Crystal, Space group, Case, Method, Result
CrGeSe₃, "R-3, #148", -, r2SCAN+rVV10, "rms displacement at 298 K (Cr, c) 0.111 Å; rms displacement at 298 K (Cr, perpendicular to c) 0.080 Å; rms displacement at 298 K (Ge, c) 0.119 Å; rms displacement at 298 K (Ge, perpendicular to c) 0.085 Å; rms displacement at 298 K (Se, c) 0.112 Å; rms displacement at 298 K (Se, perpendicular to c) 0.088 Å"
La₃AlS₆, "Cmc2₁, #36", -, r2SCAN+rVV10, calculated non-polar reference's band gap 0.99 eV
CuMg2GaSe4, I-42m, electrons, HSE06 with spin–orbit coupling, highest power factor over relaxation time (300 K) 1.7 ×10¹⁰ W/(m K² s); highest power factor over relaxation time (600 K) 5.5 ×10¹⁰ W/(m K² s); highest power factor over relaxation time (900 K) 13 ×10¹⁰ W/(m K² s)
Sr2InHfO6, P21/c, -, r2SCAN, "rms displacement at 298 K (Hf, a) 0.070 Å; rms displacement at 298 K (Hf, b) 0.068 Å; rms displacement at 298 K (Hf, c) 0.069 Å; rms displacement at 298 K (O, a) 0.098 Å; rms displacement at 298 K (O, b) 0.103 Å; rms displacement at 298 K (O, c) 0.101 Å"